Computed values

We ran r²SCAN on Pb2ZrTiO6 (space group I4mm) (-2.4% biaxial strain in the (001) plane, other dimensions held) and found that its calculated minimum direct band gap is 3.122 eV.

We ran GGA-PBEsol on Ag4TeO5 (space group P-1, no. 2) (remark: doubtful: the result may have an error that comes from the set-up or the analysis) and found that its average distance from the Ag site to the atoms in its nearest-neighbour shell is 2.550 angstrom.

When CoPtNi2 (space group R-3m, no. 166) is calculated with EAM (force field), the bulk modulus B is 183 GPa.

We ran r²SCAN+D3(BJ)-ATM on ZrPtS4 (space group P2/c) (at 2 GPa) and found that its direction-averaged hole mass m_h (harmonic mean) is 0.621 m_e.

When ZrMoO4 (space group P21, no. 4) (+3% uniaxial strain along [001]) is calculated with GGA-PBE, the calculated electronic band gap is 0.00 eV.

We ran HSE06@PBE on defect chalcopyrite HgAl2Se4 (space group I-4, no. 82) (-3% biaxial strain in the (110) plane) and found that its calculated minimum direct band gap is 2.217 eV.

When HfZr2CrF12 (space group R-3m, no. 166) (on the lattice of HfZr2MoF12) is calculated with GGA-PBEsol, the D(E) averaged from about 0.4 eV below to about 0.4 eV above E_F is 0.549 states/eV per atom, the spin polarisation of the electronic states near the Fermi level is -2.37 % and the largest atomic spin magnetic moment is 3.906 μ_B.

When Mg2AsI (space group R3m, no. 160) is calculated with LDA, the elastic stiffness constant C33 is 32.28 GPa, the elastic stiffness constant C44 is 4.71 GPa, the Poisson's ratio (Voigt–Reuss–Hill average) is 0.344, the longitudinal sound speed in the polycrystalline material is 3.406 km/s, the speed of sound (shear waves, polycrystal) is 1.661 km/s and the Debye temperature from elastic constants is 177.2 K.

We ran r²SCAN on MnSiN2 (manganese silicon nitride) (space group Pna21, no. 33) (+3.6% biaxial strain in the (001) plane) and found that its magnetization M is 0.00 μB per atom.

When PbClBr (space group P4/nmm, no. 129) is calculated with HSE06@PBE, the calculated electronic band gap is 3.68 eV.

We ran CHGNet 0.3.0 (machine-learned potential) on AuAg3In4 (space group P3m1, no. 156) (+0.8% uniaxial strain along [0001]) and found that its average volume per atom is 22.4 Å³/atom.

We ran GGA-PBEsol on Ta3W2Pt5 (space group P4/mmm) (-2.25% biaxial strain in the (001) plane, other dimensions held) and found that its D(E) averaged from about 0.2 eV below to about 0.2 eV above E_F is 0.664 states/eV per atom, its ΔE vs. the undeformed cell is 36.00 meV per atom and its half-trace of the in-plane stress tensor (compression negative) is -16.66 GPa.